Calculated properties

PBEsol predicts that YCuSnSe₂S [Cc, monoclinic] (+1.2% biaxial strain in the (100) plane) (remark: doubtful) has a static dielectric constant of 37.7.
r2SCAN gives RbLiMgO₂ [C2/m, monoclinic] a static dielectric constant of 9.2.
r2SCAN predicts that Na3AuTe2 [R-3c] has a static dielectric constant of 9.0.
PBEsol predicts that Zn₃S₂Te [I4̄m2, tetragonal] (remark: doubtful) has a static dielectric constant of 10.3.
PBEsol predicts that KRbH₂F₄ [I422, tetragonal] (at 2 GPa) has a static dielectric constant of 5.7.
PBEsol gives Zn₅Se₂S₂Te [Imm2, orthorhombic] (remark: doubtful) a static dielectric constant of 10.3.
PBEsol gives Pb₂Sb₂O₄BrCl [Amm2, orthorhombic] a static dielectric constant of 27.3.
PBEsol gives SrClBr [R3̄m, rhombohedral] (+1% biaxial strain in the (11-20) plane) a static dielectric constant of 8.4.
PBEsol gives LiCd₂GaTe₄ [I4̄2m, tetragonal] (remark: doubtful) a static dielectric constant of 10.9.
PBEsol gives BeMg₃Se₄ [I4̄2m, tetragonal] (on the lattice of BeMg3S4) a static dielectric constant of 7.0.
r2SCAN predicts that calcium indate [Fd3̄m, cubic] has a static dielectric constant of 9.3.
r2SCAN predicts that CsNaSe [P4/nmm, tetragonal] has a static dielectric constant of 8.2.
PBEsol gives BaSr2Ca2O5 [C2/m] a static dielectric constant of 30.9.
PBEsol predicts that yttrium(III) selenide [C2/m, monoclinic] has a static dielectric constant of 17.8.
r2SCAN predicts that MgCdZn₂Te₃S [Cm, monoclinic] has a static dielectric constant of 9.7.
PBEsol gives tricalcium aluminate [I4/mmm, tetragonal] (at 6 GPa) a static dielectric constant of 15.4. In experiments on Ca3Al2O6 (Pa-3) at ambient pressure, the static permittivity is 14.5 (ceramic, microwave frequency, sintered at 1425 C).